Compound & Space group & Method & Light-to-electricity conversion efficiency under the lamp [%] & FF under lamp light [%] & Short-circuit current per unit incident power under lamp illumination [mA/W] & Open-circuit voltage under lamp illumination [V] \\
\hline
ordered GaAs$_{0.25}$P$_{0.75}$ & P$\bar{4}$3m, No. 215 & a photovoltaic cell's simulation (drift-diffusion, with HSE06's gap and AMSET on r2SCAN's bands) & 14.0 & 75 & 216 & 0.86 \\